First-principles data

[DFT-r2SCAN] germanium-I, antimony substitutional complexed with an oxygen interstitial, at the measured lattice, charge +1, atom: Ge with 1 O at 1.79 Å, 2 Ge at 2.41 to 2.42 Å and 1 Sb at 2.60 Å, 1.8 Å from the defect: QTAIM atomic charge of Ge in the ground state = 0.58 e, change in Ge Bader charge relative to the perfect crystal = 0.58 e